Relaxed structures from a DFT study of the etch step (*O)3Si(OH) + HF(g) + NH3(g) → (*O)2SiF(OH) + *OH + NH3(g) (HF breaking the Si-O back bond, with NH3 as the proton's relay) on amorphous SiO2 with 1.4 free OH per nm²

They can include metastable forms, forms that only their symmetry keeps from distorting, and reference structures, such as a clean host or a free molecule. Many lattices were held, and may come from another functional. Learned potentials proposed many of the starting structures, and made any amorphous part.

A slab (1 F, 12 H, 1 N, 58 O and 29 Si atoms), relaxed in r2SCAN+rVV10 with the first 34 atoms held:
101
Lattice="12.0481 0 0 -0.1842 12.0409 0 0 0 27.5" pbc="T T F"
H 6.495 8.504 6
H 1.397 2.37 6.221
H 5.891 4.253 6.189
H 11.44 11.547 6.235
O 0.269 11.591 6.618
O 0.771 2.226 6.933
O 8.161 3.645 7.092
H 10.633 4.226 7.212
Si 6.606 3.958 7.436
Si 6.571 8.685 7.449
Si 0.771 0.764 7.654
O 7.192 10.182 7.743
H 2.94 4.14 7.884
Si 9.444 3.98 8.027
O 5.941 2.668 8.148
O 7.549 7.546 8.092
O 5.076 8.57 8.086
O 2.237 0.405 8.21
O 6.488 5.182 8.481
O 9.145 0.083 8.704
O 11.695 0.874 8.784
O 9.067 5.368 8.81
O 3.884 10.753 8.875
O 9.703 2.679 8.951
Si 7.654 6.183 8.968
Si 7.948 10.878 9
Si 3.326 0.06 9.347
Si 10.2 1.178 9.301
Si 4.285 9.267 9.312
O 8.806 9.659 9.647
O 2.968 8.441 9.835
O 6.863 11.426 10.101
O 5.329 9.28 10.562
O 2.308 11.819 10.685
Si 3.073 4.295 9.367
O 3.145 5.889 9.523
O 4.479 1.133 9.642
Si 5.381 2.452 9.63
O 4.444 3.693 10.034
O 1.851 3.645 10.223
O 6.72 2.321 10.546
O 7.332 6.411 10.535
Si 2.848 7.031 10.606
O 10.38 1.073 10.879
O 1.388 6.747 11.247
Si 9.12 9.462 11.257
O 9.136 3.198 11.612
O 10.559 10.072 11.633
O 11.811 3.209 11.715
O 4.089 7.113 11.666
Si 7.053 11.543 11.699
Si 7.721 2.46 11.776
Si 1.381 3.362 11.761
O 8.977 7.94 11.768
Si 10.505 2.317 11.923
Si 5.015 8.422 11.95
Si 7.672 6.991 12.005
Si 1.987 0.306 12.147
O 7.969 10.289 12.086
O 8.17 0.847 12.204
O 2.045 1.944 12.242
O 0.265 11.907 12.42
O 6.427 7.905 12.535
O 5.742 11.865 12.59
O 1.735 4.651 12.708
Si 1.162 6.213 12.791
Si 11.295 10.741 12.931
O 6.914 3.017 13.017
O 4.258 9.404 12.97
O 7.897 5.826 13.092
O 2.782 11.662 13.248
O 10.385 1.626 13.347
O 11.734 6.185 13.432
O 1.957 7.404 13.589
O 0.192 9.615 13.591
Si 9.166 0.583 13.877
O 10.038 11.31 13.883
Si 3.54 10.431 13.994
Si 6.147 0.022 14.244
Si 1.195 8.607 14.429
O 7.555 11.625 14.403
Si 7.22 2.661 14.581
Si 8.176 5.515 14.682
F 10.067 7.796 14.706
O 8.581 1.825 14.839
O 6.021 1.546 14.855
O 2.457 9.593 14.88
O 4.789 11.112 14.858
O 9.731 5.476 14.953
Si 11.169 6.556 14.975
H 7.946 10.13 15.14
O 7.372 4.144 15.21
O 0.262 7.83 15.457
H 9.237 9.08 15.461
O 7.396 6.699 15.554
H 7.736 8.463 15.621
N 8.278 9.342 15.739
H 6.509 6.438 15.823
O 11.796 5.627 16.193
H 11.27 4.829 16.299
H 8.262 9.628 16.714

A slab (1 F, 12 H, 1 N, 58 O and 29 Si atoms), relaxed in r2SCAN+rVV10 with the first 34 atoms held:
101
Lattice="12.0481 0 0 -0.1842 12.0409 0 0 0 27.5" pbc="T T F"
H 6.495 8.504 6
H 1.397 2.37 6.221
H 5.891 4.253 6.189
H 11.44 11.547 6.235
O 0.269 11.591 6.618
O 0.771 2.226 6.933
O 8.161 3.645 7.092
H 10.633 4.226 7.212
Si 6.606 3.958 7.436
Si 6.571 8.685 7.449
Si 0.771 0.764 7.654
O 7.192 10.182 7.743
H 2.94 4.14 7.884
Si 9.444 3.98 8.027
O 5.941 2.668 8.148
O 7.549 7.546 8.092
O 5.076 8.57 8.086
O 2.237 0.405 8.21
O 6.488 5.182 8.481
O 9.145 0.083 8.704
O 11.695 0.874 8.784
O 9.067 5.368 8.81
O 3.884 10.753 8.875
O 9.703 2.679 8.951
Si 7.654 6.183 8.968
Si 7.948 10.878 9
Si 3.326 0.06 9.347
Si 10.2 1.178 9.301
Si 4.285 9.267 9.312
O 8.806 9.659 9.647
O 2.968 8.441 9.835
O 6.863 11.426 10.101
O 5.329 9.28 10.562
O 2.308 11.819 10.685
Si 3.039 4.291 9.376
O 4.469 1.142 9.641
Si 5.367 2.463 9.626
O 3.054 5.882 9.579
O 4.421 3.703 10.025
O 1.819 3.624 10.225
O 6.703 2.347 10.536
O 7.306 6.418 10.528
Si 2.842 7.055 10.646
O 10.389 1.076 10.881
Si 9.126 9.445 11.264
O 1.408 6.873 11.376
O 9.11 3.197 11.622
O 11.778 3.215 11.741
O 4.088 7.116 11.693
O 10.574 10.021 11.683
Si 7.066 11.533 11.699
Si 7.697 2.447 11.776
Si 1.346 3.354 11.765
O 8.964 7.914 11.764
Si 10.472 2.312 11.939
Si 5.015 8.436 11.944
Si 7.63 7.003 12.001
O 7.993 10.288 12.078
Si 1.996 0.297 12.154
O 8.155 0.85 12.169
O 1.998 1.936 12.247
O 6.421 7.944 12.534
O 0.306 11.816 12.463
O 5.758 11.808 12.601
O 1.718 4.659 12.702
Si 1.065 6.183 12.818
O 4.214 9.421 12.908
O 6.871 2.988 13.013
Si 11.276 10.715 12.99
O 7.755 5.815 13.084
O 11.538 5.946 13.138
O 2.843 11.723 13.244
O 10.357 1.619 13.362
O 0.078 9.572 13.767
Si 9.146 0.578 13.931
O 1.594 7.293 13.902
O 10.056 11.329 13.927
Si 3.593 10.47 13.957
Si 6.013 11.992 14.256
O 7.604 11.634 14.394
Si 7.127 2.603 14.58
Si 7.96 5.389 14.65
Si 10.772 6.063 14.574
F 10.119 7.522 14.559
Si 1.182 8.723 14.624
O 9.541 5.03 14.717
O 8.541 1.864 14.841
O 2.517 9.636 14.822
O 5.975 1.469 14.852
O 4.839 11.047 14.86
O 7.118 4.092 15.222
O 7.563 6.639 15.606
O 11.741 5.865 15.834
H 10.021 10.035 15.781
H 0.169 6.684 16.1
O 0.569 8.373 16.07
H 6.839 6.5 16.22
H 11.73 8.843 16.327
N 10.284 9.483 16.596
H 9.607 8.727 16.651
H 10.166 10.068 17.416

A slab (1 F, 12 H, 1 N, 58 O and 29 Si atoms), relaxed in r2SCAN+rVV10 with the first 34 atoms held:
101
Lattice="12.0481 0 0 -0.1842 12.0409 0 0 0 27.5" pbc="T T F"
H 6.495 8.504 6
H 1.397 2.37 6.221
H 5.891 4.253 6.189
H 11.44 11.547 6.235
O 0.269 11.591 6.618
O 0.771 2.226 6.933
O 8.161 3.645 7.092
H 10.633 4.226 7.212
Si 6.606 3.958 7.436
Si 6.571 8.685 7.449
Si 0.771 0.764 7.654
O 7.192 10.182 7.743
H 2.94 4.14 7.884
Si 9.444 3.98 8.027
O 5.941 2.668 8.148
O 7.549 7.546 8.092
O 5.076 8.57 8.086
O 2.237 0.405 8.21
O 6.488 5.182 8.481
O 9.145 0.083 8.704
O 11.695 0.874 8.784
O 9.067 5.368 8.81
O 3.884 10.753 8.875
O 9.703 2.679 8.951
Si 7.654 6.183 8.968
Si 7.948 10.878 9
Si 3.326 0.06 9.347
Si 10.2 1.178 9.301
Si 4.285 9.267 9.312
O 8.806 9.659 9.647
O 2.968 8.441 9.835
O 6.863 11.426 10.101
O 5.329 9.28 10.562
O 2.308 11.819 10.685
Si 2.979 4.293 9.355
O 3.082 5.886 9.524
Si 5.342 2.505 9.634
O 4.487 1.14 9.651
O 4.334 3.696 10.012
O 1.744 3.641 10.202
O 6.595 2.646 10.644
O 7.389 6.402 10.552
Si 2.853 7.04 10.601
O 10.46 1.075 10.869
O 1.391 6.794 11.254
Si 9.111 9.528 11.279
O 9.17 3.245 11.546
O 4.088 7.121 11.677
O 10.526 10.167 11.728
Si 7.069 11.623 11.683
Si 7.735 2.517 11.758
Si 1.368 3.325 11.764
O 9.012 7.996 11.785
O 8.113 0.939 11.863
Si 10.458 2.295 11.925
O 11.81 3.158 11.874
Si 7.742 7.003 12.013
Si 5.051 8.426 11.954
O 7.949 10.334 12.086
Si 2.028 0.296 12.163
O 2.1 1.939 12.227
O 6.445 7.852 12.528
O 0.31 11.919 12.494
O 5.788 11.923 12.642
O 1.787 4.641 12.665
Si 1.18 6.176 12.748
O 4.32 9.386 13.016
Si 11.34 10.76 13.014
O 8.07 5.881 13.136
O 7.201 2.979 13.186
O 10.213 1.586 13.334
O 11.723 6.132 13.332
O 2.826 11.638 13.253
H 4.293 5.894 13.636
O 0.23 9.562 13.562
O 1.942 7.317 13.652
Si 3.605 10.435 14.028
O 10.253 11.322 14.144
Si 9.332 0.518 14.23
H 4.735 4.425 14.208
Si 6.257 0.079 14.279
O 7.69 11.709 14.321
Si 1.198 8.571 14.42
N 4.483 5.368 14.487
Si 7.538 2.644 14.748
Si 8.28 5.684 14.758
H 5.292 5.794 14.94
O 2.475 9.55 14.867
O 4.853 11.17 14.865
O 6.246 1.582 14.977
Si 11.417 6.319 14.957
O 9.791 6.184 15.106
O 8.814 1.742 15.241
O 7.827 4.173 15.266
H 3.383 5.371 15.351
O 0.095 7.774 15.359
O 7.207 6.611 15.558
H 7.397 7.547 15.651
O -0.009 5.136 15.832
H 0.965 5.161 15.981
F 2.576 5.39 16.033

A slab (1 F, 12 H, 1 N, 58 O and 29 Si atoms), relaxed in r2SCAN+rVV10 with the first 34 atoms held:
101
Lattice="12.0481 0 0 -0.1842 12.0409 0 0 0 27.5" pbc="T T F"
H 6.495 8.504 6
H 1.397 2.37 6.221
H 5.891 4.253 6.189
H 11.44 11.547 6.235
O 0.269 11.591 6.618
O 0.771 2.226 6.933
O 8.161 3.645 7.092
H 10.633 4.226 7.212
Si 6.606 3.958 7.436
Si 6.571 8.685 7.449
Si 0.771 0.764 7.654
O 7.192 10.182 7.743
H 2.94 4.14 7.884
Si 9.444 3.98 8.027
O 5.941 2.668 8.148
O 7.549 7.546 8.092
O 5.076 8.57 8.086
O 2.237 0.405 8.21
O 6.488 5.182 8.481
O 9.145 0.083 8.704
O 11.695 0.874 8.784
O 9.067 5.368 8.81
O 3.884 10.753 8.875
O 9.703 2.679 8.951
Si 7.654 6.183 8.968
Si 7.948 10.878 9
Si 3.326 0.06 9.347
Si 10.2 1.178 9.301
Si 4.285 9.267 9.312
O 8.806 9.659 9.647
O 2.968 8.441 9.835
O 6.863 11.426 10.101
O 5.329 9.28 10.562
O 2.308 11.819 10.685
Si 2.974 4.291 9.35
O 3.071 5.883 9.517
Si 5.34 2.508 9.635
O 4.484 1.145 9.652
O 4.33 3.7 10.015
O 1.738 3.634 10.193
O 7.397 6.393 10.555
Si 2.853 7.042 10.594
O 6.582 2.664 10.66
O 10.474 1.079 10.869
O 1.394 6.788 11.252
Si 9.109 9.525 11.281
O 9.172 3.25 11.534
O 4.094 7.114 11.654
O 10.521 10.173 11.731
Si 7.073 11.622 11.682
O 8.125 0.937 11.83
Si 7.744 2.511 11.752
Si 1.365 3.32 11.754
O 9.02 7.991 11.782
Si 10.456 2.299 11.921
O 11.81 3.164 11.884
Si 7.747 7.001 12.022
Si 5.052 8.421 11.959
O 7.948 10.333 12.086
Si 2.034 0.292 12.166
O 2.102 1.94 12.229
O 6.451 7.855 12.51
O 0.315 11.92 12.497
H 4.558 5.208 12.568
O 5.798 11.943 12.642
O 1.798 4.631 12.658
Si 1.197 6.174 12.747
O 4.305 9.402 12.989
Si 11.342 10.759 13.014
O 8.064 5.872 13.142
O 7.231 2.954 13.196
O 10.204 1.603 13.336
O 11.741 6.103 13.336
O 2.831 11.647 13.26
H 5.582 4.214 13.375
N 4.74 4.776 13.471
O 0.231 9.556 13.555
H 3.963 4.156 13.672
O 1.946 7.313 13.652
Si 3.615 10.433 14.027
Si 9.344 0.521 14.241
O 10.273 11.337 14.152
Si 6.267 0.083 14.281
O 7.704 11.729 14.304
H 4.801 5.859 14.394
Si 1.211 8.574 14.412
Si 7.559 2.645 14.774
Si 8.269 5.721 14.782
Si 11.428 6.33 14.947
O 2.473 9.56 14.863
O 4.86 11.178 14.859
O 6.266 1.583 14.994
F 4.852 6.694 15.019
O 9.833 6.082 15.115
O 8.84 1.742 15.269
O 7.83 4.175 15.272
H 6.421 6.806 15.449
O 0.103 7.77 15.351
O 7.398 6.788 15.584
O 0.174 5.238 15.847
H 11.771 4.412 16.039

A slab (1 F, 12 H, 1 N, 58 O and 29 Si atoms), relaxed in r2SCAN+rVV10 with the first 34 atoms held:
101
Lattice="12.0481 0 0 -0.1842 12.0409 0 0 0 27.5" pbc="T T F"
H 6.495 8.504 6
H 1.397 2.37 6.221
H 5.891 4.253 6.189
H 11.44 11.547 6.235
O 0.269 11.591 6.618
O 0.771 2.226 6.933
O 8.161 3.645 7.092
H 10.633 4.226 7.212
Si 6.606 3.958 7.436
Si 6.571 8.685 7.449
Si 0.771 0.764 7.654
O 7.192 10.182 7.743
H 2.94 4.14 7.884
Si 9.444 3.98 8.027
O 5.941 2.668 8.148
O 7.549 7.546 8.092
O 5.076 8.57 8.086
O 2.237 0.405 8.21
O 6.488 5.182 8.481
O 9.145 0.083 8.704
O 11.695 0.874 8.784
O 9.067 5.368 8.81
O 3.884 10.753 8.875
O 9.703 2.679 8.951
Si 7.654 6.183 8.968
Si 7.948 10.878 9
Si 3.326 0.06 9.347
Si 10.2 1.178 9.301
Si 4.285 9.267 9.312
O 8.806 9.659 9.647
O 2.968 8.441 9.835
O 6.863 11.426 10.101
O 5.329 9.28 10.562
O 2.308 11.819 10.685
Si 3.052 4.282 9.359
O 3.128 5.877 9.518
O 4.48 1.135 9.643
Si 5.374 2.464 9.633
O 4.418 3.694 10.028
O 1.825 3.613 10.196
O 7.367 6.405 10.547
O 6.686 2.411 10.581
Si 2.868 7.03 10.592
O 10.396 1.058 10.875
O 1.404 6.767 11.238
Si 9.113 9.494 11.26
O 9.158 3.203 11.592
O 10.552 10.112 11.628
Si 1.389 3.313 11.742
O 4.088 7.114 11.669
Si 7.049 11.574 11.704
Si 7.73 2.481 11.787
O 11.823 3.169 11.756
O 9.001 7.969 11.779
Si 10.494 2.289 11.929
Si 7.703 7.011 12.01
Si 5.024 8.424 11.955
O 8.14 0.881 12.139
O 7.964 10.31 12.08
Si 1.994 0.283 12.152
O 2.077 1.92 12.237
O 0.269 11.906 12.433
O 6.431 7.886 12.526
O 5.738 11.868 12.61
O 1.789 4.617 12.658
Si 1.183 6.145 12.729
Si 11.278 10.761 12.934
O 4.253 9.371 13.003
O 7.021 3.069 13.078
O 7.99 5.884 13.134
O 10.345 1.599 13.349
O 11.713 6.059 13.295
O 2.757 11.613 13.258
O 0.157 9.585 13.559
O 1.877 7.31 13.654
O 10.084 11.303 13.941
Si 9.185 0.544 13.99
Si 3.535 10.408 14.021
Si 6.18 0.041 14.266
Si 1.115 8.569 14.39
O 7.586 11.658 14.375
Si 7.349 2.69 14.633
Si 8.214 5.683 14.743
O 6.107 1.587 14.874
Si 11.375 6.272 14.893
O 2.398 9.528 14.864
O 4.773 11.145 14.858
O 8.666 1.811 14.961
O 9.757 6.101 15.058
O 7.646 4.196 15.225
O -0.019 7.766 15.308
O 7.39 6.782 15.622
O 0.075 5.13 15.74
H 6.444 6.654 15.723
H 11.902 5.188 16.692
H 10.236 8.492 16.911
H 8.828 7.662 17.033
N 9.681 7.909 17.532
H 10.467 6.726 17.875
F 11.048 5.899 18.067
H 9.428 8.467 18.34

A slab (1 F, 9 H, 58 O and 29 Si atoms), relaxed in r2SCAN+rVV10 with the first 34 atoms held:
97
Lattice="12.0481 0 0 -0.1842 12.0409 0 0 0 27.5" pbc="T T F"
H 6.495 8.504 6
H 1.397 2.37 6.221
H 5.891 4.253 6.189
H 11.44 11.547 6.235
O 0.269 11.591 6.618
O 0.771 2.226 6.933
O 8.161 3.645 7.092
H 10.633 4.226 7.212
Si 6.606 3.958 7.436
Si 6.571 8.685 7.449
Si 0.771 0.764 7.654
O 7.192 10.182 7.743
H 2.94 4.14 7.884
Si 9.444 3.98 8.027
O 5.941 2.668 8.148
O 7.549 7.546 8.092
O 5.076 8.57 8.086
O 2.237 0.405 8.21
O 6.488 5.182 8.481
O 9.145 0.083 8.704
O 11.695 0.874 8.784
O 9.067 5.368 8.81
O 3.884 10.753 8.875
O 9.703 2.679 8.951
Si 7.654 6.183 8.968
Si 7.948 10.878 9
Si 3.326 0.06 9.347
Si 10.2 1.178 9.301
Si 4.285 9.267 9.312
O 8.806 9.659 9.647
O 2.968 8.441 9.835
O 6.863 11.426 10.101
O 5.329 9.28 10.562
O 2.308 11.819 10.685
Si 2.951 4.298 9.368
O 4.472 1.151 9.647
Si 5.325 2.513 9.627
O 2.965 5.887 9.587
O 4.327 3.716 9.997
O 1.728 3.628 10.22
O 7.335 6.418 10.536
O 6.585 2.613 10.63
Si 2.838 7.067 10.655
O 10.47 1.095 10.876
Si 9.119 9.486 11.29
O 1.42 6.943 11.424
O 9.131 3.244 11.545
Si 7.713 2.487 11.749
O 4.102 7.117 11.683
Si 7.086 11.596 11.677
Si 1.33 3.359 11.785
O 8.973 7.946 11.798
O 10.538 10.077 11.808
O 8.128 0.914 11.873
Si 10.436 2.321 11.931
O 11.766 3.216 11.885
Si 5.036 8.433 11.941
Si 7.657 7 12.006
O 7.969 10.316 12.084
Si 2.028 0.299 12.167
O 2.006 1.941 12.24
O 6.435 7.924 12.54
O 0.362 11.788 12.554
O 5.797 11.874 12.621
O 1.744 4.682 12.685
Si 1.118 6.212 12.845
O 4.27 9.432 12.918
O 7.804 5.828 13.113
Si 11.328 10.699 13.107
O 7.147 2.921 13.168
O 11.58 6.005 13.165
O 2.921 11.756 13.233
O 10.218 1.628 13.357
O 0.108 9.493 13.814
O 1.644 7.273 13.973
Si 3.664 10.502 13.954
Si 9.303 0.56 14.218
O 10.229 11.366 14.166
Si 6.264 0.002 14.253
O 7.697 11.698 14.317
Si 10.983 5.71 14.637
Si 7.324 2.567 14.744
O 9.602 4.904 14.663
Si 8.035 5.364 14.669
Si 1.27 8.724 14.68
O 2.579 9.677 14.811
O 4.918 11.078 14.856
O 6.116 1.473 14.956
O 8.699 1.789 15.199
O 7.248 4.079 15.325
F 10.655 7.14 15.283
H 7.861 7.473 15.416
O 0.077 4.969 15.502
O 7.685 6.568 15.683
H 11.866 4.345 16.183
O 0.816 8.511 16.211
H -0.014 8.046 16.349

A slab (1 F, 9 H, 58 O and 29 Si atoms), relaxed in r2SCAN+rVV10 with the first 34 atoms held:
97
Lattice="12.0481 0 0 -0.1842 12.0409 0 0 0 27.5" pbc="T T F"
H 6.495 8.504 6
H 1.397 2.37 6.221
H 5.891 4.253 6.189
H 11.44 11.547 6.235
O 0.269 11.591 6.618
O 0.771 2.226 6.933
O 8.161 3.645 7.092
H 10.633 4.226 7.212
Si 6.606 3.958 7.436
Si 6.571 8.685 7.449
Si 0.771 0.764 7.654
O 7.192 10.182 7.743
H 2.94 4.14 7.884
Si 9.444 3.98 8.027
O 5.941 2.668 8.148
O 7.549 7.546 8.092
O 5.076 8.57 8.086
O 2.237 0.405 8.21
O 6.488 5.182 8.481
O 9.145 0.083 8.704
O 11.695 0.874 8.784
O 9.067 5.368 8.81
O 3.884 10.753 8.875
O 9.703 2.679 8.951
Si 7.654 6.183 8.968
Si 7.948 10.878 9
Si 3.326 0.06 9.347
Si 10.2 1.178 9.301
Si 4.285 9.267 9.312
O 8.806 9.659 9.647
O 2.968 8.441 9.835
O 6.863 11.426 10.101
O 5.329 9.28 10.562
O 2.308 11.819 10.685
Si 3.031 4.29 9.375
O 4.466 1.144 9.64
Si 5.362 2.469 9.626
O 3.04 5.881 9.582
O 4.413 3.706 10.022
O 1.812 3.619 10.223
O 6.689 2.369 10.547
O 7.312 6.419 10.529
Si 2.839 7.057 10.646
O 10.394 1.074 10.881
Si 9.127 9.449 11.266
O 1.402 6.884 11.376
O 9.107 3.201 11.611
O 11.769 3.219 11.742
O 4.084 7.117 11.693
O 10.578 10.013 11.694
Si 7.069 11.541 11.699
Si 7.694 2.45 11.778
Si 1.336 3.35 11.761
O 8.968 7.918 11.772
Si 10.464 2.312 11.937
Si 5.018 8.433 11.943
Si 7.636 7.003 12.001
O 7.994 10.293 12.076
Si 1.995 0.294 12.154
O 8.149 0.858 12.151
O 1.987 1.933 12.247
O 6.422 7.938 12.531
O 0.314 11.797 12.473
O 5.757 11.812 12.601
O 1.703 4.66 12.696
Si 1.057 6.183 12.81
O 4.218 9.42 12.908
O 6.894 2.992 13.032
Si 11.269 10.712 13.004
O 7.777 5.817 13.084
O 11.528 5.976 13.148
O 2.847 11.724 13.243
O 10.349 1.628 13.363
O 0.069 9.562 13.792
O 1.601 7.286 13.901
O 10.065 11.335 13.932
Si 9.161 0.573 13.958
Si 3.606 10.476 13.953
Si 6.02 12 14.254
O 7.608 11.64 14.382
Si 7.15 2.601 14.598
Si 10.825 6.024 14.622
Si 1.204 8.723 14.599
O 9.549 5.053 14.747
Si 7.961 5.398 14.65
F 10.292 7.519 14.789
O 2.527 9.636 14.817
O 5.987 1.474 14.858
O 8.558 1.856 14.872
O 4.843 11.058 14.859
O 7.151 4.09 15.24
O 7.494 6.669 15.533
O 11.854 5.66 15.804
H 0.348 6.404 16.111
O 0.642 8.347 16.085
H 11.803 8.667 16.279
H 7.203 6.51 16.433

A slab (1 F, 12 H, 1 N, 58 O and 29 Si atoms), relaxed in r2SCAN+rVV10 with the first 34 atoms held:
101
Lattice="12.0481 0 0 -0.1842 12.0409 0 0 0 27.5" pbc="T T F"
H 6.495 8.504 6
H 1.397 2.37 6.221
H 5.891 4.253 6.189
H 11.44 11.547 6.235
O 0.269 11.591 6.618
O 0.771 2.226 6.933
O 8.161 3.645 7.092
H 10.633 4.226 7.212
Si 6.606 3.958 7.436
Si 6.571 8.685 7.449
Si 0.771 0.764 7.654
O 7.192 10.182 7.743
H 2.94 4.14 7.884
Si 9.444 3.98 8.027
O 5.941 2.668 8.148
O 7.549 7.546 8.092
O 5.076 8.57 8.086
O 2.237 0.405 8.21
O 6.488 5.182 8.481
O 9.145 0.083 8.704
O 11.695 0.874 8.784
O 9.067 5.368 8.81
O 3.884 10.753 8.875
O 9.703 2.679 8.951
Si 7.654 6.183 8.968
Si 7.948 10.878 9
Si 3.326 0.06 9.347
Si 10.2 1.178 9.301
Si 4.285 9.267 9.312
O 8.806 9.659 9.647
O 2.968 8.441 9.835
O 6.863 11.426 10.101
O 5.329 9.28 10.562
O 2.308 11.819 10.685
Si 2.974 4.308 9.365
O 3.029 5.9 9.547
Si 5.34 2.51 9.634
O 4.479 1.148 9.655
O 4.341 3.712 10.003
O 1.75 3.67 10.241
O 7.348 6.413 10.538
O 6.6 2.624 10.644
Si 2.837 7.054 10.638
O 10.485 1.089 10.866
Si 9.121 9.497 11.278
O 1.405 6.816 11.37
O 9.172 3.235 11.564
O 4.105 7.125 11.666
O 10.538 10.136 11.748
Si 7.096 11.602 11.676
O 8.153 0.909 11.841
Si 7.745 2.484 11.751
Si 1.375 3.365 11.803
O 9 7.958 11.758
Si 10.476 2.303 11.927
O 11.814 3.185 11.903
Si 5.051 8.424 11.948
Si 7.709 6.99 12.003
O 7.967 10.313 12.086
Si 2.049 0.325 12.16
O 2.103 1.964 12.241
O 6.449 7.881 12.545
O 0.33 11.939 12.493
O 1.775 4.656 12.746
O 5.833 11.91 12.655
Si 1.26 6.223 12.898
O 4.327 9.42 12.985
Si 11.401 10.737 12.995
O 7.934 5.816 13.091
O 7.206 2.882 13.192
O 2.881 11.701 13.248
O 10.257 1.553 13.326
O 0.377 9.584 13.484
O 11.879 6.217 13.647
O 2.119 7.37 13.706
Si 3.67 10.49 13.999
Si 9.38 0.498 14.218
O 10.324 11.294 14.18
Si 6.318 0.042 14.282
O 7.752 11.671 14.327
Si 1.357 8.646 14.414
F 10.093 8.047 14.492
Si 8.283 5.538 14.678
Si 7.521 2.586 14.758
O 9.868 5.576 14.875
O 2.575 9.656 14.9
O 4.921 11.147 14.876
O 6.274 1.508 15.03
Si 11.074 6.831 14.986
O 8.843 1.717 15.235
H 6.831 7.162 15.168
O 7.677 4.108 15.292
O 0.336 7.972 15.454
O 7.574 6.709 15.576
H 10.153 9.389 15.929
O 10.932 6.687 16.703
H 10.255 6.028 16.891
N 10.405 9.252 16.917
H 10.573 8.182 17.019
H 11.289 9.722 17.089
H 9.672 9.604 17.526

A slab (1 F, 12 H, 1 N, 58 O and 29 Si atoms), relaxed in r2SCAN+rVV10 with the first 34 atoms held:
101
Lattice="12.0481 0 0 -0.1842 12.0409 0 0 0 27.5" pbc="T T F"
H 6.495 8.504 6
H 1.397 2.37 6.221
H 5.891 4.253 6.189
H 11.44 11.547 6.235
O 0.269 11.591 6.618
O 0.771 2.226 6.933
O 8.161 3.645 7.092
H 10.633 4.226 7.212
Si 6.606 3.958 7.436
Si 6.571 8.685 7.449
Si 0.771 0.764 7.654
O 7.192 10.182 7.743
H 2.94 4.14 7.884
Si 9.444 3.98 8.027
O 5.941 2.668 8.148
O 7.549 7.546 8.092
O 5.076 8.57 8.086
O 2.237 0.405 8.21
O 6.488 5.182 8.481
O 9.145 0.083 8.704
O 11.695 0.874 8.784
O 9.067 5.368 8.81
O 3.884 10.753 8.875
O 9.703 2.679 8.951
Si 7.654 6.183 8.968
Si 7.948 10.878 9
Si 3.326 0.06 9.347
Si 10.2 1.178 9.301
Si 4.285 9.267 9.312
O 8.806 9.659 9.647
O 2.968 8.441 9.835
O 6.863 11.426 10.101
O 5.329 9.28 10.562
O 2.308 11.819 10.685
Si 2.963 4.301 9.369
O 4.473 1.149 9.649
Si 5.33 2.509 9.627
O 2.989 5.891 9.579
O 4.337 3.714 10.001
O 1.741 3.641 10.228
O 7.322 6.42 10.531
O 6.597 2.593 10.621
Si 2.839 7.064 10.654
O 10.46 1.087 10.875
Si 9.119 9.48 11.289
O 1.418 6.912 11.411
O 9.133 3.236 11.558
O 4.099 7.121 11.686
Si 7.086 11.591 11.678
Si 7.713 2.482 11.755
Si 1.335 3.36 11.789
O 8.97 7.939 11.78
O 10.538 10.074 11.812
O 8.129 0.908 11.898
Si 10.443 2.315 11.929
O 11.773 3.205 11.866
Si 5.036 8.434 11.942
Si 7.654 6.995 12.001
O 7.971 10.313 12.085
Si 2.029 0.304 12.165
O 2.02 1.945 12.242
O 6.437 7.927 12.546
O 0.351 11.812 12.538
O 5.8 11.866 12.628
O 1.734 4.673 12.708
Si 1.11 6.206 12.85
O 4.276 9.433 12.925
O 7.786 5.813 13.094
Si 11.335 10.71 13.095
O 7.123 2.922 13.16
O 11.583 6.019 13.188
O 2.909 11.746 13.238
O 10.243 1.603 13.347
O 0.147 9.537 13.813
O 1.694 7.29 13.933
Si 3.667 10.502 13.96
Si 9.3 0.56 14.203
O 10.231 11.352 14.18
Si 6.27 0.001 14.258
O 7.702 11.683 14.332
Si 10.825 6.104 14.628
Si 7.327 2.575 14.735
O 9.596 5.07 14.736
Si 8.006 5.402 14.672
F 10.172 7.568 14.661
Si 1.286 8.717 14.66
O 2.594 9.672 14.834
O 4.919 11.082 14.862
O 6.125 1.473 14.96
O 8.703 1.792 15.17
H 7.404 7.478 15.206
O 7.27 4.081 15.321
O 7.518 6.62 15.622
O 11.796 5.867 15.878
H 10.192 10.027 16.046
H 0.271 6.656 16.142
O 0.721 8.346 16.12
H -0.133 8.818 16.445
N 10.481 9.443 16.827
H 9.818 8.678 16.888
H 10.407 9.988 17.679
